Computed values

1. SiO2 on Si0.75Ge0.25(001) pseudomorphic to Si, Si dangling bond (backed by two Si and one Ge, a model of the Pb1 centre) near the interface, within Si0.75Ge0.25, 1.0 Å from interface no. 1: DFT-HSE06 (remark: one site in one model; this method failed its lab check on Si and SiC) thermodynamic charge transition level ε(0/-1) referenced to the Si0.75Ge0.25 valence band maximum 0.79 eV